DFT results

Within transition-state theory on rev-vdW-DF2//r2SCAN+rVV10, bis(ethylbenzene)molybdenum adsorbed on amorphous TiO₂ surface bearing 4.1 OH groups per nm² (1.46 nm² cell, gas at 10 Pa) (remark: not checked against measurements; an electron probably moves on adsorption; one patch of a glass that a learned potential made; the adsorbed molecule is an ion) is found to have a log10 of the equilibrium fractional coverage by the intact molecule at 250 °C, ignoring reactions of -2.0.

Mo(CO)6 adsorbed on a full inhibitor layer of aniline (bound by aniline → C6H6N* + ½ H2; 2.0 per nm²) on bare (110) face of tungsten (1.48 nm² cell, gas at 10 Pa) was studied in transition-state theory on rev-vdW-DF2//r2SCAN+rVV10 (remark: not checked against measurements; with estimated vibrations), where its log10 of the equilibrium fractional coverage by the intact molecule at 250 °C, ignoring reactions equals -10.6.

Within transition-state theory on r2SCAN+rVV10, Mo(C6H6)2 adsorbed on a full inhibitor layer of bis(dimethylamino)dimethylsilane (bound by SiMe2(NMe2)2 + H* → SiC4H12N* + C2H7N; 1.8 per nm²) on amorphous Al₂O₃ surface bearing 7.2 OH groups per nm² (1.11 nm² cell, gas at 10 Pa) (remark: not checked against measurements; a structure isn't fully relaxed; one patch of a glass that a learned potential made; the slab has a lower form; with estimated vibrations) is found to have a log10 of the equilibrium fractional coverage by the intact molecule at 250 °C, ignoring reactions of -7.3.

(cyclopentadienyl)tris(dimethylamido)hafnium adsorbed on a full inhibitor layer of 1,3-dimethylimidazol-2-ylidene (bound by IMe → C5H7N2* + ½ H2; 3.8 per nm²) on bare (0001) face of ruthenium (1.57 nm² cell, gas at 10 Pa) was studied in transition-state theory on rev-vdW-DF2//r2SCAN+rVV10 (remark: not checked against measurements; with estimated vibrations), where its log10 of the equilibrium fractional coverage by the intact molecule at 250 °C, ignoring reactions equals -10.4.

Within transition-state theory on rev-vdW-DF2//r2SCAN+rVV10, bis(tert-butylimido)bis(dimethylamido)molybdenum adsorbed on a full inhibitor layer of butanal (bound by butanal → C4H7O* + ½ H2; 5.6 per nm²), less one molecule per cell, on pristine TiN(100) (1.78 nm² cell, gas at 10 Pa) (remark: not checked against measurements; with estimated vibrations) is found to have a log10 of the equilibrium fractional coverage by the intact molecule at 250 °C, ignoring reactions of -10.4.

Within transition-state theory on rev-vdW-DF2//r2SCAN+rVV10, RuO4 adsorbed on a full inhibitor layer of methanesulfonic acid (bound by MeSO3H + OH* → CH3SO3* + H2O; 0.7 per nm²) on methylated a-SiO₂ representing SiOCH, with surface densities of 2.8 nm⁻² for Si-CH₃ and 1.4 nm⁻² for OH (1.45 nm² cell, gas at 10 Pa) (remark: not checked against measurements; one patch of a glass that a learned potential made; the slab may have a lower form; with estimated vibrations) is found to have a log10 of the equilibrium fractional coverage by the intact molecule at 250 °C, ignoring reactions of -8.3.

Within transition-state theory on r2SCAN+rVV10, MoCl5 adsorbed on a full inhibitor layer of 1-octanethiol (bound by OctSH → C8H17S* + ½ H2; 5.9 per nm²), less one molecule per cell, on bare (110) face of molybdenum (1.54 nm² cell, gas at 10 Pa) (remark: not checked against measurements; each molecule is taken to wait as the bound ion; it binds more strongly between the inhibitors; the adsorbed precursor is ionized, so this holds only at about one per cell; the reference layer relaxed to a lower form; with estimated vibrations) is found to have a log10 of the equilibrium fractional coverage by the intact molecule at 400 °C, ignoring reactions of -2.1.

(cyclopentadienyl)tris(dimethylamido)hafnium adsorbed on a full inhibitor layer of ethanethiol (bound by EtSH + OH* → C2H5S* + H2O; 3.3 per nm²), less one molecule per cell, on amorphous HfO₂ surface bearing 6.7 OH groups per nm² (1.19 nm² cell, gas at 10 Pa) was studied in transition-state theory on r2SCAN+rVV10 (remark: not checked against measurements; one patch of a glass that a learned potential made; with estimated vibrations), where its log10 of the equilibrium fractional coverage by the intact molecule at 250 °C, ignoring reactions equals -4.4.

H2O adsorbed on a full inhibitor layer of (dimethylamino)trimethylsilane (bound by SiMe3(NMe2) + H* → SiC3H9* + C2H7N; 2.0 per nm²) on (0001) surface of β-Si₃N₄ with 6.0 OH and 6.0 NH groups per square nanometre (1.50 nm² cell, gas at 10 Pa) was studied in transition-state theory on r2SCAN+rVV10 (remark: this method missed its lab check on layers' densities and losses; the slab has a lower form), where its log10 of the equilibrium fractional coverage by the intact molecule at 250 °C, ignoring reactions equals -7.9.

Within transition-state theory on HSE06-D3(BJ)//r2SCAN+rVV10, MoF6 adsorbed on Mo native oxide, modeled as a-MoO₃ with 4.1 OH/nm² (1.46 nm² cell, gas at 10 Pa) (remark: not checked against measurements; one patch of a glass that a learned potential made) is found to have a log10 of the equilibrium fractional coverage by the intact molecule at 250 °C, ignoring reactions of -13.9.

Mo(CO)6 adsorbed on pristine NiAl(110) (0.92 nm² cell, gas at 10 Pa) was studied in transition-state theory on optB88-vdW//r2SCAN+rVV10 (remark: not checked against measurements), where its log10 of the equilibrium fractional coverage by the intact molecule at 250 °C, ignoring reactions equals -11.7.

3-hexyne adsorbed on amorphous WO₃ with an OH density of 4.1 nm⁻², as a model of native W oxide (1.46 nm² cell, gas at 10 Pa) was studied in transition-state theory on rev-vdW-DF2//r2SCAN+rVV10 (remark: not checked against measurements; one patch of a glass that a learned potential made), where its log10 of the equilibrium fractional coverage by the intact molecule at 250 °C, ignoring reactions equals -5.6.